| formula | space group | system | functional | remark | result |
|---|---|---|---|---|---|
| dissociation step *CCH2CH2CCCHCHC → *CCH2CH2C + *CCHCHC on N/Ir(111) with 3.9 N atoms per nm² already on the surface | - | 1.03 nm² of surface per periodic cell | optB88-vdW//rev-vdW-DF2 | not checked against measurements | Δ_rE for separately adsorbed species 0.28 eV |
| amorphous InGaZnO4 | - | Zn atom (bonded to 4 O and 1 H; to 4 O without the defect; 2.00 Å from the defect) at an O vacancy with one H 2.2 Å away (charge -1; as H on metal; the missing O was bonded to 1 Ga and 2 Zn; the metals nearest to the vacant site are Zn at 1.6 Å, Ga at 1.7 Å, Zn at 1.7 Å, Zn at 2.7 Å and Zn at 3.3 Å) | r2SCAN | such values missed their lab check; a learned potential made the glass; it may ionize in a larger cell; metals trap two of the electrons, and in HSE06 such forms are almost never as stable as charge +1 | ⁶⁷Zn quadrupolar coupling constant C_Q -24.4 MHz; η (EFG) 0.50 |
| gas-phase adduct of Pt(CH3)2(CO) with Cl2 preceding oxidative addition to form Pt(CH3)2Cl2(CO) | - | spin multiplicity 1 | ωB97X-D3(BJ) | - | ΔS with respect to the free reactants at 298 K and 1 bar -143.5 J/(mol K); Σq_Hirshfeld (atoms of reactant 1) -0.15 e |
| hydroxylated monoclinic HfO2(-111) slab carrying 2.3 terminal OH groups, 2.3 bridging OH groups and 2.3 H2O molecules per square nanometer of surface | - | C atom (in C4F5; bonded to 2 F and C) of reacted hexafluorobutadiene (split into F (on Hf) and C4F5 (on O)), surface concentration Γ = 0.76 nm⁻² | r2SCAN ΔSCF on r2SCAN+rVV10 geometries | not checked against measurements; other products may be lower | initial-state C 1s binding energy shift with respect to C bound to 2 F and another C in gaseous C4F6 -0.94 eV |
| hexagonal BN | - | Si(B), at the measured lattice, charge 0, spin 1/2, about C3v symmetry, nucleus: N with 3 B at 1.45 Å, 3.08 Å from the atom with the most spin | DD-PBE0 on HSE06 geometries | - | ¹⁴N Fermi contact hyperfine constant 15.7 MHz; dipolar hyperfine coupling T of ¹⁴N (A∥ = A_iso + 2T) 3.76 MHz; ¹⁴N nuclear quadrupole coupling constant -0.22 MHz; N↑ − N↓ in the atom's Voronoi cell 0.085 electrons |
| amorphous oxide with a metal composition of In:Ga:Zn = 1:4:1 | - | Ga atom (bonded to 4 O and 1 H; to 5 O without the defect; 1.82 Å from the defect) at an O vacancy holding one H (charge -1; as H on metal; the missing O was bonded to 1 In, 1 Ga and 1 Zn; nearest metals Zn at 2.2 Å, Ga at 2.2 Å, In at 2.5 Å, Ga at 2.8 Å and Zn at 3.1 Å) | HSE06 on r2SCAN geometries | such values missed their lab check; a learned potential made the glass; it may ionize in a larger cell; metals trap two of the electrons, and in HSE06 such forms are almost never as stable as charge +1 | NQCC C_Q for Ga-71 -12.3 MHz |
| cubic Y2O3 | Ia-3 | Fe on Y's site, on the Y site with 6 O neighbours at a mean 2.28 Å, net spin 4 μB at charge +1 and 5 μB at charge 0 | r2SCAN | such barriers missed their lab check, and real ones can be far lower | classical e⁻ capture barrier (CCD curve crossing, q_initial = +1) 1.15 eV |
| bare buckled-dimer Ge(100)-p(2×2) + O (3.1 nm⁻²) | - | recoil ejection of Ge from the surface, kick along the outward normal to the Ge atom, which has 1 Ge-Ge and 3 Ge-O bonds to the surface and is outermost, 1.28 nm² cell at 0 K, one trajectory after a recoil of 4.322 eV, the departing fragment being the kicked atoms with any ligands that hung on them, less any that have broken away | r2SCAN molecular dynamics | may be off, as the trajectory didn't conserve energy well | local magnetic moment of the ejected fragment (atomic spheres) at 235.39 fs 0.00 Bohr magnetons |
| the reaction HCOOH* → COOH* + H* on Rh(111) precovered with 1.9 (EtCp) per nm² | - | 1.57 nm² cell | harmonic transition-state theory on RPBE//rev-vdW-DF2 | any barrier to entering the layer is left out | log10 of the reactive uptake coefficient at 300 °C, excluding site blocking by the layer -11.0 |
| SiO2(101) (α-cristobalite, single SiOH: 4.9 nm⁻²) | - | surface O atom (bonded to Si, and to Mo of the adsorbate; 0.4 Å below the adsorbate-free surface's top heavy atom) beside the adsorbed product of the step O-Mo(NtBu)2(NMe2)* + H2S → O-Mo(NtBu)2(SH)* + HNMe2 (earlier: Mo(NtBu)2(NMe2)2 binds at O-H and loses NMe2 as HNMe2), surface concentration Γ = 0.61 nm⁻² | HSE06 ΔSCF on r2SCAN+rVV10 geometries | its lab check passed, but had no case like this; the product may have lower forms | BE(O 1s) relative to E_vac of the surface prior to adsorption (single-line experimental calibration) 536.74 eV; XPS chemical shift of O 1s from the substrate component -1.21 eV |
| amorphous gallium zinc oxide with an atomic Ga:Zn ratio of 5:1 | - | O atom (neighbours Ga at 1.85 Å (which has 4 O), Ga at 1.90 Å (4 O), Ga at 1.94 Å (3 O); 2.88 Å from the defect) at an O vacancy (charge 0; the missing O was bonded to 2 Ga and 1 Zn; nearest metals Ga at 1.6 Å, Ga at 1.7 Å, Zn at 2.6 Å, Ga at 3.0 Å and Ga at 3.3 Å) | r2SCAN | such values missed their lab check; a learned potential made the glass | ¹⁷O quadrupolar coupling constant C_Q 5.65 MHz; η (EFG) 0.45 |
| wurtzite AlN | - | Zn(Al)–Ca(Al) complex, lowest-energy structure taken separately for each charge | HSE06 | the spin is unsure; not checked against measurements | relaxation volume at charge +1, Fermi level at the top of the valence band 15.9 Å3; relaxation volume for q = +1, E_F at the CBM 22.9 Å3; rate of change of the formation energy with equibiaxial tensile strain in (001), charge +1, Fermi level at the top of the valence band -286 meV/%; minimum ∂E_form/∂ε over orientations, uniaxial tension along [100] with lateral relaxation, charge state +1, Fermi level at E_v -102 meV/%; strain coefficient of the formation energy (tension positive) for uniaxial loading along [100] with free lateral relaxation, most positive over orientations, charge +1, Fermi level at E_V -100 meV/% |